* gaseous Nb(CH3O)4(SiH3): ωB97X-D3(BJ) dipole moment 2.22 D
* IrH(PF₃)₄/purge/AlH₃(N(CH₃)₃)/purge sequence for thermal IrAl ALD on Al/Ir-terminated IrAl(110), doses: 10 Pa for 2 s then 100 Pa for 10 s, with 5 s purges: a mean-field microkinetic model on optB88-vdW//rev-vdW-DF2 (worse than guessing on published processes) (remark: this model missed its lab check; growth from the precursor alone may be false; the cycles deposit an excess of the co-reactant's metal, with solid AlN favoured; the co-reactant alone keeps depositing its own metal) net Al GPC at 100 °C 5.4 atoms/nm², net Ir GPC at 100 °C 0.00 atoms/nm²
* gaseous Mo(MeCp)(CO)(NO), name: carbonyl(methylcyclopentadienyl)(nitrosyl)molybdenum: binary-encounter-Bethe (BEB) theory on Hartree-Fock orbitals with an ωB97M-V threshold (remark: not checked against measurements; its ionization threshold is unsure; Hartree-Fock's electronic state may differ from DFT's) total electron ionization cross section at 50 eV 22.0 Å², total electron ionization cross section at 70 eV 23.7 Å², total electron ionization cross section at 100 eV 23.4 Å², total electron ionization cross section at 200 eV 19.0 Å², total electron ionization cross section at 500 eV 11.4 Å², total electron ionization cross section at 1000 eV 6.97 Å²
* bare W(110) surface, reaction [C2H3O2]* + Hf(OiPr)4 → OiPr* + [C2H3O2]Hf(OiPr)3* (Hf(OiPr)4 = tetraisopropoxohafnium) at a full inhibitor layer of acetic acid (bound by AcOH → C2H3O2* + ½ H2; 7.4 per nm²), less one molecule per cell,, in-plane cell area 1.48 nm², pressure of the gas 10 Pa: transition-state theory on optB88-vdW//r²SCAN+rVV10 (remark: not checked against measurements; from a constrained structure, not a true saddle; with estimated vibrations) log10 of the rate constant from the adsorbed state in s⁻¹ at 250 °C -33.4